Simulation summary

We ran r2SCAN+rVV10 on the (110) surface of CdIn (P4/mmm) and found that its work function is 4.21 eV. When the (114) face of tetragonal CuSc₆N₄ (I4/mmm) is calculated with r²SCAN, the work function is 2.78 eV. When the (202̄1) face of trigonal TiNiSb₂ (P3̄m1) (NM calculation) is calculated with GGA-PBEsol, the work function is 4.75 eV. When the (012) face of orthorhombic Ca₂Au₅Zn₅ (Pmmm) is calculated with r²SCAN, the work function is 3.49 eV. We ran r²SCAN on the (010) surface of Ga8Ge (Fmmm) and found that its work function is 4.04 eV. We ran GGA-PBEsol on the (001) face of tetragonal BaPd₂Ge₂ (I4/mmm) and found that its work function is 1.61 eV. When the (213̄1) face of rhombohedral Tm₆BiO₁₂ (R3̄) is calculated with r²SCAN, the work function is 5.96 eV. When the (011̄2) face of trigonal Hf₃C₂N (P3̄m1) is calculated with r²SCAN, the work function is 2.98 eV. We ran r²SCAN on the (114) face of tetragonal MgPd₄Al₃ (I4/mmm) and found that its work function is 4.62 eV. When the (101̄3) face of hexagonal Mn₃Pt (P6₃/mmc) is calculated with r²SCAN, the work function is 4.10 eV. When the (310) face of cubic InTe₃ (Im3̄m) is calculated with r2SCAN+rVV10, the work function is 4.43 eV. We ran r²SCAN on the (011̄1) face of trigonal Sc₂H₂S (P3̄m1) and found that its work function is 2.87 eV. When the (321) face of cubic Nb₆IrAl (Pm3̄) is calculated with r²SCAN, the work function is 3.81 eV. We ran GGA-PBEsol on the (201) face of orthorhombic ScHf₂TiN₄ (Cmmm) and found that its work function is 2.37 eV. When the (0001) face of rhombohedral Sb₄Te₃ (R3̄m) is calculated with r2SCAN+D4, the work function is 4.40 eV. When the (111) surface of Nd3WCr2B12 (Cmmm) is calculated with r²SCAN, the work function is 3.51 eV. When the (011̄5) face of rhombohedral Tc₃N₂ (R3̄m) is calculated with r²SCAN, the work function is 4.79 eV. When the (310) face of orthorhombic Pt₅Ga₃ (Cmmm) is calculated with r²SCAN, the work function is 4.65 eV. We ran r²SCAN on the (100) surface of Mg2CoGaGe2 (P-4m2) (no spin) and found that its work function is 4.01 eV. We ran r2SCAN+rVV10 on the (100) face of tetragonal YI₂ (I4/mmm) and found that its work function is 3.89 eV. We ran r²SCAN on the (0001) surface of Na3Mn6Ga2As6Te2 (P-3m1) and found that its work function is 2.98 eV. We ran r²SCAN on the (0001) face of rhombohedral ScInO (R3̄m) and found that its work function is 2.96 eV. We ran r²SCAN on the (210) face of orthorhombic NiAlSi (Cmce) (NM calculation) and found that its work function is 4.88 eV. When the (213) face of tetragonal NbW₂ (I4/mmm) is calculated with r²SCAN, the work function is 4.01 eV.